First-principles data

According to r2SCAN+rVV10 with HSE06 band edges, PrBr₃(10-11) on top of MgTe₂O₅(010) (remark: 4f levels left out) has a valence offset (film less substrate) of -0.281 eV and a conduction offset (film less substrate) of 0.758 eV.
At the r2SCAN+rVV10 level, Fm-3m HoS(100) on P4/nmm LaCuOSe(102) (remark: this method failed a lab check: work of separation) shows a work of separation of 1.32 J/m².